DFT results

At the BSE on r2SCAN level, SOF<sub>2</sub> (Pmn2<sub>1</sub>) shows a S K-edge XLD of 1.83 Mb and a redshift of the first sulfur K-edge peak from the conduction band onset by the Bethe-Salpeter equation of 6.5 eV.

At the BSE on r2SCAN level, Ag<sub>2</sub>HgSiSe<sub>3</sub>S (Cm) shows a S K-edge XLD of 0.30 Mb and a redshift of the first sulfur K-edge peak from the conduction band onset by the Bethe-Salpeter equation of -1.9 eV.

According to BSE on r2SCAN, SiSF<sub>8</sub> (R3m) has a S K-edge XLD of 2.08 Mb and a redshift of the first sulfur K-edge peak from the conduction band onset by the Bethe-Salpeter equation of 8.1 eV.

At the BSE on r2SCAN level, BaSO<sub>4</sub> (Pnma) shows a S K-edge XLD of 0.71 Mb and a redshift of the first sulfur K-edge peak from the conduction band onset by the Bethe-Salpeter equation of 2.6 eV.

According to BSE on r2SCAN, (SF<sub>3</sub>)(BF<sub>4</sub>) (P2<sub>1</sub>2<sub>1</sub>2<sub>1</sub>) has a S K-edge XLD of 1.01 Mb and a redshift of the first sulfur K-edge peak from the conduction band onset by the Bethe-Salpeter equation of 7.7 eV.